| Formula | Case | Theory | Remark | Activation energy (Ea) relative to the adsorbed reactant state [eV] | Reverse activation barrier from the separately adsorbed products [eV] |
|---|---|---|---|---|---|
| HCOOH(ad) → COOH(ad) + H(ad) on EtCp/Ru(0001) (EtCp precoverage 1.9 × 10¹⁴ cm⁻²) | in-plane cell area 1.59 nm² | optB88-vdW//rev-vdW-DF2 | the same calculation in rev-vdW-DF2 missed its lab check on clean surfaces' barriers | 0.43 | 1.12 |